Simulation summary

Formula & Space group & Case & Functional & Remark & Result \\
\hline
InGaZnO4 & P2/m & N on O's site next to interstitial H, with its cations ordered, on the O site with 2 Ga + 2 Zn neighbours at a mean 2.03 Å, net spin 1 μB at charge +1 and 0 μB at charge 0, in a metastable form at charge +1 & HISS & one charge is never the lowest (negative U); the pair isn't bound at some charges; such values missed their lab check & emission width at 0 K (electron capture at charge +1) 0.49 eV \\
InAs(110) (bare) & - & band of the antisymmetric Hf-Cl stretch of Cl bonded to Hf (one mode per cell) at the reacting site after the step HfCl4 → HfCl3* + Cl*, cell area 1.6 nm² & r²SCAN+rVV10 & the product may have lower forms & mean length of the stretching bonds 2.332 Å \\
R3m-structured InGaZnO$_{4}$ with 4.9×10²⁰ Ta atoms per cubic centimeter in place of 4% of its Ga atoms & - & crystal with separate Ga and Zn layers, neutral dopants in a periodic supercell, undoped r2SCAN lattice parameters, without SOC & r²SCAN & not checked against measurements & Fermi level above the conduction band edge (undoped host with as many electrons in jellium) 1.140 eV \\
monoclinic HfO$_{2}$ & P2$_{1}$/c, #14 & Cu$_{i}$–Lu$_{Hf}$ center, charge 0, atom: O with 1 Cu at 1.89 Å, 2 Hf at 2.06 to 2.16 Å and 1 Lu at 2.22 Å, 1.9 Å from the defect & r²SCAN ΔSCF & such values missed their lab check & core-level O 1s binding-energy shift (relative to the same site in the perfect crystal) 0.43 eV; core-level O 1s binding-energy shift (relative to the mean over O's sites in the perfect crystal) 0.19 eV; initial-state part of the O 1s shift (relative to the same site in the perfect crystal) 0.50 eV; final-state (screening) part of the O 1s shift (relative to the same site in the perfect crystal) -0.07 eV \\